compound; case; functional; remark; result
reaction Ti(NH3)(Cp)* → Ti(Cp)* + NH3* on N/Ti-terminated TiN(100); -; optB88-vdW//rev-vdW-DF2; "the same calculation in rev-vdW-DF2 missed its lab check; the saddle has no imaginary mode on a rigid slab"; Ea from the adsorbed reactant 0.46 eV
H–N bond scission in adsorbed NH to give adatoms on Mo(110) precovered with NH at 12.5 nm⁻²; 1.12 nm² surface supercell; optB88-vdW//rev-vdW-DF2; "the same calculation in rev-vdW-DF2 missed its lab check on clean surfaces' barriers; the layer rearranges into a higher form than its reference, and a lower one may exist"; Ea from the adsorbed reactant 1.43 eV
CH3C(CH)CHC(CH2)CH2(ads) → CH3C(C)CHC(CH2)CH2(ads) + H(ads) on the Ru(10-15) surface; -; optB88-vdW//rev-vdW-DF2; the same calculation in rev-vdW-DF2 missed its lab check; Ea from the adsorbed reactant 0.52 eV
dissociation CuO(Me-amd)* → CuO* + Me-amd* on the Cu(111) surface; Me-amd: N,N'-dimethylacetamidinate; r2SCAN+rVV10//rev-vdW-DF2; the same calculation in rev-vdW-DF2 missed its lab check; Ea from the adsorbed reactant 0.86 eV
the reaction CNH2* → CNH* + H* on Si-terminated MnP-type RhSi(011) (axes b < a < c); -; r2SCAN+rVV10//rev-vdW-DF2; the same calculation in rev-vdW-DF2 missed its lab check; Ea from the adsorbed reactant 1.12 eV
the reaction Ir(CH2CCH2)(CO)3* → Ir(CO)3* + CH2CCH2* on Ir(211); -; RPBE//rev-vdW-DF2; -; Ea from the adsorbed reactant 0.37 eV
surface reaction CH3NH2* → CH3NH* + H* on the Si-terminated IrSi(011) surface (axes b < a < c); -; optB88-vdW//rev-vdW-DF2; the same calculation in rev-vdW-DF2 missed its lab check; "Ea from the adsorbed reactant 0.78 eV; energy of the activated complex relative to the reactant in the gas phase -0.75 eV"
OSiO(ads) → SiO(ads) + O(ads) on the Rh(111) surface; -; rev-vdW-DF2; this method missed its lab check; Ea from the adsorbed reactant 0.63 eV
dissociation of adsorbed Al(CH3CH(CH2)CH3)(Cp) into adsorbed Al(CH3CH(CH2)CH3) and adsorbed Cp on the Al/Rh-terminated RhAl(110) surface; -; r2SCAN+rVV10//rev-vdW-DF2; the same calculation in rev-vdW-DF2 missed its lab check; Ea from the adsorbed reactant 0.33 eV
the reaction Al(CH3)2ClI* → Al(CH3)2Cl* + I* on Al-terminated θ-CuAl2(001); -; rev-vdW-DF2; "this method missed its lab check; the saddle has no imaginary mode on a rigid slab"; Ea from the adsorbed reactant 0.07 eV
PH* + * → H* + P* on Si-terminated Mo3Si(110), with * a surface site; -; rev-vdW-DF2; this method missed its lab check; Ea from the adsorbed reactant 0.19 eV
the reaction Al(C2H5)Br2* → AlBr2* + C2H5* on Al-terminated Al3Ti(110); -; optB88-vdW//rev-vdW-DF2; the same calculation in rev-vdW-DF2 missed its lab check; "Ea from the adsorbed reactant 0.39 eV; energy of the activated complex relative to the reactant in the gas phase -1.54 eV"